Compound	Symmetry	Case	Method	Remark	Result
Fe3GaCd2	P4/mmm	-	LDA	doubtful: it relaxed to a cell whose proportions differ from the given one's by over 8%	elastic constant C13 140.3 GPa; elastic constant C33 163.6 GPa; elastic constant C44 101.3 GPa; highest spin moment of any atom 2.450 μ_B; E_MCA (positive: easy axis, negative: easy plane) 0.004 meV/atom; uniaxial magnetocrystalline anisotropy constant Ku (positive for easy axis) 0.048 MJ/m³
tetragonal BSb (boron antimonide)	P42/mnm	+1.2% [110]/[001] shear strain	SOGGA11-X	-	calculated band gap 2.79 eV